Computed values

Q: What does transition-state theory on r2SCAN+rVV10 give for the reaction HfCp(NMe2)3 → C11H22HfN3* + H* (by C-H scission; HfCp(NMe2)3 = (cyclopentadienyl)tris(dimethylamido)hafnium) at a full inhibitor layer of 2,2,6,6-tetramethyl-3,5-heptanedione (enol) (bound by Hthd → C11H19O2* + ½ H2; 1.9 per nm²) on bare Ru(0001) (1.57 nm² cell, gas at 10 Pa) (remark: not checked against measurements; a product has no bond to the surface, and might desorb; assumes that the H is carried off; with estimated vibrations)?
A: The log10 of the site-normalised net rate (s⁻¹) at 150 °C, parallel reactions not considered is -22.3, the log10 of the site-normalised net rate (s⁻¹) at 250 °C, parallel reactions not considered is -19.4 and the log10 of the site-normalised net rate (s⁻¹) at 350 °C, parallel reactions not considered is -17.3.

Task: estimate the transition-state theory on rev-vdW-DF2//r2SCAN+rVV10 result for the reaction N-H* + Hf(MeCp)2Me2 → N-Hf(MeCp)2Me* + CH4 (Hf(MeCp)2Me2 = dimethylbis(methylcyclopentadienyl)hafnium) at a full inhibitor layer of acetic acid (bound by AcOH + NH2* → C2H3O2* + NH3; 4.3 per nm²) on NH2/NH-terminated amorphous Si3N4 (4.3 NH2/nm², 4.3 NH/nm²) (1.16 nm² slab cell, gas phase at 10 Pa) (remark: not checked against measurements; a spectator ligand has slipped on or left its metal; its edge-sharing tetrahedra may be unusually reactive; one patch of a glass that a learned potential made; the slab has a lower form; with estimated vibrations).
Answer: log10 of the site-normalised net rate (s⁻¹) at 150 °C, parallel reactions not considered -25.9, log10 of the site-normalised net rate (s⁻¹) at 250 °C, parallel reactions not considered -21.5 and log10 of the site-normalised net rate (s⁻¹) at 350 °C, parallel reactions not considered -18.6

Task: estimate the transition-state theory on optB88-vdW//r2SCAN+rVV10 result for the reaction O-H* + Ru(EtCp)2 → O-Ru(EtCp)* + EtCpH (Ru(EtCp)2 = bis(ethylcyclopentadienyl)ruthenium) at a full inhibitor layer of 1,3-diisopropylimidazol-2-ylidene (bound by IiPr + H* → C9H17N2*; 0.7 per nm²) on methylated amorphous SiO2 with 2.8 Si-CH3/nm² and 1.4 OH/nm² (model of SiOCH) (1.45 nm² slab cell, gas phase at 10 Pa) (remark: not checked against measurements; one patch of a glass that a learned potential made; the slab may have a lower form; with estimated vibrations).
Answer: log10 of the site-normalised net rate (s⁻¹) at 150 °C, parallel reactions not considered -23.8, log10 of the site-normalised net rate (s⁻¹) at 250 °C, parallel reactions not considered -18.4 and log10 of the site-normalised net rate (s⁻¹) at 350 °C, parallel reactions not considered -14.9

Task: estimate the transition-state theory on rev-vdW-DF2//r2SCAN+rVV10 result for the reaction MoCl5 → MoCl5* (between the inhibitors) at a full inhibitor layer of iodoethane (bound by EtI → C2H4* + I* + ½ H2; 2.7 per nm²) on bare W(110) (1.48 nm² cell, gas at 10 Pa) (remark: not checked against measurements; from a constrained structure, not a true saddle; the adsorbed precursor is ionized, so this holds only at about one per cell; the inhibitors move aside, over an unknown barrier; the product can fall back, so it assumes a further step that takes 1 s; the top may be a constrained point on the way into the layer; with estimated vibrations).
Answer: log10 of the site-normalised net rate (s⁻¹) at 250 °C, parallel reactions not considered 4.1, log10 of the site-normalised net rate (s⁻¹) at 400 °C, parallel reactions not considered 1.4 and log10 of the site-normalised net rate (s⁻¹) at 550 °C, parallel reactions not considered -1.5

Task: estimate the transition-state theory on HSE06-D3(BJ)//r2SCAN+rVV10 result for the reaction O-H* + HfCp2Me2 → O-Hf(C5H5)Me2* + CpH (HfCp2Me2 = bis(cyclopentadienyl)dimethylhafnium) on amorphous Al2O3 surface bearing 7.2 OH groups per nm² (1.11 nm² slab cell, gas phase at 10 Pa) (remark: r2SCAN+rVV10 missed its lab check on sticking probabilities; a lower path may exist; includes a surface proton's move; one patch of a glass that a learned potential made; the slab has a lower form; with estimated vibrations).
Answer: log10 of the site-normalised net rate (s⁻¹) at 150 °C, parallel reactions not considered 0.1, log10 of the site-normalised net rate (s⁻¹) at 250 °C, parallel reactions not considered -0.4, log10 of the site-normalised net rate (s⁻¹) at 350 °C, parallel reactions not considered -0.8 and log10 of the site-normalised net rate (s⁻¹) at 450 °C, parallel reactions not considered -1.1

Q: What does transition-state theory on rev-vdW-DF2//r2SCAN+rVV10 give for the reaction [C4H9S]* + HfCp(NMe2)3 → NMe2* + [C4H9S]Hf(C5H5)(NMe2)2 (HfCp(NMe2)3 = (cyclopentadienyl)tris(dimethylamido)hafnium) at a full inhibitor layer of butanethiol (bound by BuSH + OH* → C4H9S* + H2O; 3.3 per nm²), less one molecule per cell, on amorphous HfO2 with 6.7 OH per nm² (1.19 nm² cell, gas at 10 Pa) (remark: not checked against measurements; from a constrained structure, not a true saddle; in the adsorbed product the ligand only bridges to the surface; one patch of a glass that a learned potential made; the constraint may raise the top; the products lie above the transition state; the separated products may be too high; with estimated vibrations)?
A: The log10 of the site-normalised net rate (s⁻¹) at 150 °C, parallel reactions not considered is -13.6, the log10 of the site-normalised net rate (s⁻¹) at 250 °C, parallel reactions not considered is -11.7 and the log10 of the site-normalised net rate (s⁻¹) at 350 °C, parallel reactions not considered is -10.4.